Calculated properties

Within r2SCAN+D3(BJ), Al₄S₄BrClI₂ in #1 is found to have a mean atomic volume of 28.0 Å^3/atom.
Within WC, Cd₃STe₂ in #44 is found to have a mean atomic volume of 30.3 Å^3/atom.
Within HSE06, NaLiCrO₄ in #82 is found to have a mean atomic volume of 15.0 Å^3/atom.
In₅P₂Bi₂Sb in #5 was studied in SG4, where its mean atomic volume equals 31.5 Å^3/atom.
Within r²SCAN, CrFe₅Al₂ in #139 (-1.2% uniaxial strain along [001]) (remark: doubtful: it relaxed to a cell whose proportions differ from the given one's by over 8%) is found to have a mean atomic volume of 12.2 Å^3/atom.
Within PET-MAD-S 1.6 (machine-learned potential), BaSrNi₂Sn₂ in #8 (+0.75% biaxial strain in the (001) plane) is found to have a mean atomic volume of 26.8 Å^3/atom.
Within HSE06, Ti4MgSiC2 in P-6m2 is found to have a mean atomic volume of 13.9 Å^3/atom.
Pd₈Ag in #139 was studied in GFN1-xTB (tight binding), where its mean atomic volume equals 16.2 Å^3/atom.